In8Ag3Au (space group Pm-3m, No. 221) / HSE06 (remark: doubtful: it includes the strain energy of another functional's geometry) / formation enthalpy -0.09 eV/atom
Ru2Mo (space group P63/mmc, No. 194), (0001) surface plane, 13.0 Å film / r2SCAN / work function 4.57 eV
SrGaBi (space group Pnma) / r2SCAN / formation enthalpy -0.67 eV/atom
Si6GeSn5 (space group Cm, No. 8) / r2SCAN / a-axis length 11.63 Å / b-axis lattice constant 4.141 Å / c lattice constant 13.93 Å
AgIrRu6 (space group P4/mmm, No. 123), neutral vacancy on the iridium sublattice, 32-atom cell / HSE06 / N(E) within ~0.4 eV of E_F 1.030 states/eV per atom
HfCaLi2F8 (space group I-4, No. 82), neutral vacancy on the fluorine sublattice (next to 1 Li), 24-atom cell, from the pure elements / PBEsol / defect formation energy 6.49 eV
In2Cu (space group Fm-3m, No. 225) / PBEsol / N(E) within ~0.4 eV of E_F 0.325 states/eV per atom
Ga2In4PdLa (space group P4/mmm, No. 123), neutral carbon in an interstitial position, 32-atom cell, from the pure elements / MACE-MPA-0 (machine-learned potential) / defect formation energy 2.24 eV
La2Rh4AgAs3 (space group P-4m2), neutral Rh vacancy (site 2 of 3), 30-atom cell, from the pure elements / PBEsol (remark: doubtful: it relaxed to a cell whose proportions differ from the given one's by over 8%) / defect formation energy 1.57 eV
AuCa5Si2 (space group Fmmm, No. 69), bismuth dopant on a silicon site, 1 in 8 / SOGGA (remark: doubtful: the average over energy may be far from the value at the Fermi level itself, and can even change the other way) / N(E) within ~0.4 eV of E_F 0.561 states/eV per atom
V3Ni5 (space group Pbam), neutral V-on-Ni antisite (site 3 of 3), 32-atom cell / LDA / N(E) within ~0.4 eV of E_F 1.115 states/eV per atom
ordered W0.25Mo0.75SSe (space group P-6m2, No. 187), neutral selenium-on-molybdenum antisite (next to 6 S), 36-atom cell, from the pure elements / HSE06+D3(BJ) (remark: doubtful: it includes the strain energy of another functional's geometry) / defect formation energy 5.89 eV